{"compound": "SrPbZrVO6", "space_group": "F-43m", "system": "on the lattice of SrCaZrVO6", "method": "vdW-DF-C09", "density of states within about 0.2 eV of the Fermi energy [states/eV per atom]": 0.321, "spin polarization around the Fermi energy [%]": 86.91, "max. atomic spin moment ms [μB]": 0.862}
{"compound": "C4 F6", "space_group": "R3̄m", "system": "+2% biaxial strain in the (0001) plane", "method": "rVV10", "theoretical Eg^dir [eV]": 5.858}
{"compound": "C10H6Ga2F4N4", "space_group": "C2/m", "system": "-1.5% uniaxial strain along [001]", "method": "rVV10", "remark": "doubtful", "CBM effective mass [m0]": 2.58}
{"compound": "Al1 Nb1 O6 Sr2", "space_group": "Fm3̄m", "system": "+3.6% uniaxial strain along [111]", "method": "HSE06+BSE", "electron–hole binding energy of the lowest direct excitonic state [eV]": 0.708, "589 nm refractive index with excitonic contributions included": 2.191}